Computed values

With r2SCAN+rVV10 on rev-vdW-DF2 geometries, we obtain for an ordered monolayer of the thiol C11H25NS (R-SH → RS* + H*, R = 11-aminoundecyl, H* on a surface anion) on bare rutile TiO2(110) (remark: this kind of calculation missed its lab check; sensitive to the slab's thickness; at one density or more, not every molecule is bonded to the surface; at one density or more, protons moved, so the layer isn't quite the equation's product) a packing density with the lowest energy per molecule (out of 2.61, 3.49 and 5.23) of 2.61 molecules/nm².
With r2SCAN+rVV10 on rev-vdW-DF2 geometries, we obtain for an ordered monolayer of the carboxylic acid C19H38O2 (R-COOH → RCOO* + H*, R = octadecyl, H* on a surface anion) on bare tetragonal SrTiO3(001), SrO-ended (remark: this kind of calculation missed its lab check) a packing density with the lowest energy per molecule (out of 3.3 and 4.95) of 3.30 molecules/nm².